We ran rev-vdW-DF2 on Rh2/(OH + H)/Si(100)-(2×1) (one pair on each dimer, all OH on the same side of the row) (lowest energy found, reactions with the surface allowed) (remark: the same calculation in r2SCAN+rVV10 missed its lab check; an atom lies within the surface; it reacts with the surface, and a lower structure may well be missing) and found that its formation energy per atom relative to the bulk metal is 0.71 eV and its per-atom atomization energy of the supported cluster, to free atoms and the bare surface is 5.40 eV.